DFT results

| Crystal | Symmetry | Theory | Maximum phonon frequency [cm⁻¹] | Highest LO phonon frequency at Γ [cm⁻¹] | Average phonon frequency [cm⁻¹] | Debye temperature from the mean phonon frequency [K] | Largest phonon DOS gap [cm⁻¹] | Vibrational energy at 0 K [meV atom⁻¹] |
|---|---|---|---|---|---|---|---|---|
| LiTiO(PO4) | Pnma | r²SCAN | 1187 | 1187 | 476 | 912 | 104 | 88.4 |